Calculated properties

## tetragonal TaSrNO2 (P4mm)
PBEsol results
computed band gap: 1.0 eV
observed: TaSrNO2 (I4/mcm): band gap = 2.1 eV